According to RPBE, LiTaO₃ (#161) (LiNbO₃-type phase, biaxial tension in (0001), ε_xx = ε_yy, σ_zz = 0, z normal to the plane) (remark: not checked against measurements; the structure may change to another form before the highest stress; the functionals may not fail in the same way; in r2SCAN an instability sets in before the peak) has a theoretical strength σ_th under biaxial loading (first maximum of true stress vs. strain) of 20.5 GPa and a biaxial ε_eng at σ_peak of 20 %.
According to LC-ωPBE-D3(BJ)/SMD//B3LYP-D4, H₃PO₄-assisted hydrolysis of the Si–N bond in SiH(NH₂)₂-NHSiH₃ (a cluster model of H-rich nitride or polysilazane) in aqueous solution (explicit solvation by 3 further H2O, 1 mol dm⁻³ etchant, by an associative mechanism) (remark: this method missed its lab check; probably overstates the barrier, as another protonated group would leave first; another of the molecules may react from a side branch more easily; ωB97M-V's Si-N barriers are far below those from measured etch rates) has a free energy of activation ΔG_act (25 °C, max. rise from reactants or any prior minimum) of 50.9 kJ/mol and a log10(k_Eyring/s⁻¹) per bond at 25 °C with 1 mol/L etchant of 3.9.
At the rev-vdW-DF2 level, the dissociation of adsorbed H₂O₂ into adsorbed OOH and H on the Rh(111) surface precovered with 1.9 MeCp ligands per nm² (1.57 nm² of surface per periodic cell) shows an O–H distance in the transition state, breaking bond of 1.48 Å, a ν‡ (magnitude of the imaginary frequency, fixed slab) of 584 cm⁻¹, a net atomic Bader charges summed over the adsorbate in the transition state of -0.37 e and a ZPE correction to the forward barrier of -0.19 eV.
At the r2SCAN + T-matrix and Boltzmann transport level, S on Si's site in diamond cubic Si (Fd-3m) (neutral, 1e20 defects/cm³) (remark: this method missed its lab check; rough, as its electronic state depends on the k-points; sensitive to a small gap between the defect's levels) shows a mean phonon-defect scattering rate τ⁻¹ at 1 THz from the force-constant perturbation V_K alone of 1.4 ns⁻¹, a mean phonon-defect scattering rate τ⁻¹ at 1.5 THz from the force-constant perturbation V_K alone of 11 ns⁻¹, a mean phonon-defect scattering rate τ⁻¹ at 2 THz from the force-constant perturbation V_K alone of 70 ns⁻¹, a mean phonon-defect scattering rate τ⁻¹ at 3 THz from the force-constant perturbation V_K alone of 240 ns⁻¹, a mean phonon-defect scattering rate τ⁻¹ at 4 THz from the force-constant perturbation V_K alone of 120 ns⁻¹ and a mean phonon-defect scattering rate τ⁻¹ at 6 THz from the force-constant perturbation V_K alone of 120 ns⁻¹.
At the r2SCAN-D4/SMD//B3LYP-D4 with 12 explicit outer waters level, aqueous dissociation ([Sc(C₂H₇O₇P₂)(H₂O)₆]^2+ = [Sc(C₂H₆O₇P₂)(H₂O)₅]^+ + H₂O + H^+) (ligand, in any protonation state: 1-hydroxyethane-1,1-diphosphonate) (remark: the same calculation in ωB97M-V/SMD missed its lab check; the method's mean absolute error on like measurements is 2.6 log units) shows a −log₁₀ K_a (T = 25 °C) of -1.4.
At the rev-vdW-DF2 level, an ordered monolayer of the alkyne C20H38 (Ge-H* + R-C≡CH → Ge-CH=CHR*, R = octadecyl) on H-passivated Ge(111) surface with one H per top-layer Ge (surface density 4.81 molecules per nm², 2 in each cell) (remark: this kind of calculation missed its lab check) shows a monolayer thickness d between the uppermost atoms of the uncoated substrate and of the molecules, neglecting H of 21.9 Å.
According to HSE, a-HfO₂/a-Al₂O₃ interface with a nearby oxygen vacancy (1.9 Å from interface 1 in a-HfO₂, coordinated by 3 Hf) (remark: one site in one model; the glass itself may hold the carrier; the defect moves or rebonds away from this site; a lower structure may be missing; this method missed its lab check; includes rebonding) has a 1D configuration coordinate offset ΔQ, charge states +2/-2 of 30.4 amu^½ Å.
According to LC-ωPBE-D3(BJ)/SMD//B3LYP-D4, the aqueous-phase reaction of HF₂⁻ and NH₄⁺ with the silicon cluster model SiF₃-SiH₃ that breaks the Si–Si bond (associative mechanism, 3 additional explicit waters, preformed etchant complex at 1 mol/L) (remark: this method missed its lab check) has a G_rel of the Si–F bond-forming, H-transfer transition state TS1 (25 °C, zero at separated reactants) of 22.7 kJ/mol, a ΔG for forming the first intermediate, an adduct, from the separate reactants at 25 °C of -6.0 kJ/mol, a ΔG(TS2, Si–F formation + H transfer) vs. separated reactants at 25 °C of 16.7 kJ/mol, a relative free energy at 25 °C of the adduct formed as the second intermediate, with the sum of the isolated reactants set to zero of 7.2 kJ/mol, a Gibbs energy of the third transition state relative to the separated reactants (Si-Si breaks and H transfer, 25 °C) of 69.2 kJ/mol and a product-complex free energy at 25 °C, referenced to the free reactants of -140.9 kJ/mol.
According to RPBE//rev-vdW-DF2, the reaction HfH(cyclo[CCHCHCHCH])(NH)Cl* → HfH(NH)Cl* + cyclo[CCHCHCHCH]* on Hf/N-terminated HfN(100) (remark: this method puts whole depositions too far uphill) has a reaction energy relative to isolated adsorbed species, without coadsorbate interactions of 0.93 eV.
At the HSE level, Ga substituting for Y in YAG (Y₃Al₅O₁₂) (#230) (remark: a charge may not be stable; the carriers may be the host's own; a further charge may be stable) shows a most positive stable charge state of 2 e.
According to optB88-vdW on rev-vdW-DF2 geometries, an ordered monolayer of the sulfonic acid C6H6O3S (R-SO3H → RSO3* + ½ H2, R = phenyl) on pristine Cu(100) (remark: this kind of calculation missed its lab check) has a most stable coverage by energy per molecule (among 3.94, 4.51 and 5.26) of 3.94 molecules/nm².
At the r2SCAN+rVV10 level, the reaction Si-C + HBr → Si-Br + H-C of one molecule with one Si-C bond in amorphous SiOCN with 11% H (modelled as Si40O40N18C10H14) (at one 1.98 Å bond picked for a low transition state and for a low product, with the attacked Si bonded to 2 O, 1 N and 1 C, and the leaving C to 2 H and 2 Si at angles of 97°, 109° and 140° to the bond, with the molecule beside it, before it reacts) (remark: the glass is a bond-switching model) shows a Si–C distance for the scissile bond (attacked to departing atom) of 1.98 Å, a r(Si_attacked–Br_molecule) of 4.12 Å, a r(Br_mol···H_transferred) of 1.44 Å and a C(leaving)–H(transferred) distance of 4.47 Å.